Simulation summary

| Crystal | Method | Remark | Breaking Rh-C bond distance at the TS [angstrom] | TS C···O distance (bond formation) [angstrom] | Imaginary frequency of the transition state (magnitude, rigid slab) [cm⁻¹] | q_ads(TS), net Bader charge [e] | Change in forward activation energy on including zero-point energy [eV] |
|---|---|---|---|---|---|---|---|
| step Rh(CH2CHCHCH2)* + O* ⟶ CH2CHCH(CH2)O* + Rh* on the Rh(100) slab | rev-vdW-DF2 | an earlier saddle may be higher | 2.85 | 2.00 | 384 | -0.77 | -0.05 |